DFT results

Sc3SeBr7 (P3m1) / r2SCAN+rVV10 / ΔH<sub>f</sub> -1.94 eV atom⁻¹